crystal & space group & case & functional & remark & specific surface energy [J m-2] \\
\hline
Pt7Al & P4/mbm & (102) surface & r2SCAN meta-GGA & - & 1.72 \\
orthorhombic copper tantalum oxide CuTa$_{2}$O$_{6}$ & Immm, No. 71 & (100) facet & r2SCAN+U & may be polar & 1.25 \\
monoclinic MgSO$_{4}$ & C2/m, No. 12 & (010) facet & r2SCAN+rVV10 & - & 0.56 \\
tetragonal magnesium beryllium oxide MgBeO$_{2}$ & I$\bar{4}$2d, No. 122 & (101) facet & r2SCAN meta-GGA & - & 1.63 \\